Computed values

Q: What does PBE0-D3(BJ)/SMD//B3LYP-D4 give for OH⁻ attack on an In(OH)2(H2O)-SbH2 cluster representing InSb with In–Sb bond rupture in aqueous medium (3 further explicit waters, etchant at 1 mol/L, hydrolysis) (remark: this method missed its lab check; the change with temperature is unreliable; the metal has fewer neighbors than in many solids, so may react far more easily than its film; the metal may hold too few waters; ωB97M-V's barriers on metals are below measured ones)?
A: The log10 of the Eyring rate per bond in s⁻¹ (80 °C, 1 mol/L of etchant) is -6.4.

Q: What does r²SCAN-D4/SMD//B3LYP-D4 give for the aqueous cleavage of the Si-O bond of Si(OH)3-OAl(OH)2(H2O) (a cluster model of a silicate of Al) by H3PO4 (3 further explicit waters, etchant at 1 mol/L, associative path) (remark: this method missed its lab check; the change with temperature is unreliable; the metal has fewer neighbors than in many solids, so may react far more easily than its film; the metal may hold too few waters; forms with a further bridge, which can be much lower, were left out)?
A: The log10 of the Eyring rate per bond in s⁻¹ (80 °C, 1 mol/L of etchant) is 4.7 and the log10 of the Eyring rate per bond in s⁻¹ (160 °C, 1 mol/L of etchant) is 5.4.

Q: What does PBE0-D3(BJ)/SMD//B3LYP-D4 give for the aqueous cleavage of the Si-O bond of Si(OH)2F-OSi(OH)3 (a cluster model of SiO2) by OH⁻ (2 further explicit waters, etchant at 1 mol/L, associative path) (remark: this method missed its lab check; the change with temperature is unreliable)?
A: The log10 of the Eyring rate per bond in s⁻¹ (80 °C, 1 mol/L of etchant) is 6.8.

Task: estimate the r²SCAN-D4/SMD//B3LYP-D4 result for the breaking of the Ga-As bond in a cluster model of GaAs, Ga(OH)2(H2O)-AsH2, on reaction with H3PO4 in the aqueous phase (4 further explicit waters, etchant at 1 mol/L, a path on which the metal first binds the new group) (remark: this method missed its lab check; the change with temperature is unreliable; the metal has fewer neighbors than in many solids, so may react far more easily than its film; the metal may hold too few waters; ωB97M-V's barriers on metals are below measured ones).
Answer: log10 of the Eyring rate per bond in s⁻¹ (80 °C, 1 mol/L of etchant) 2.8 and log10 of the Eyring rate per bond in s⁻¹ (160 °C, 1 mol/L of etchant) 4.6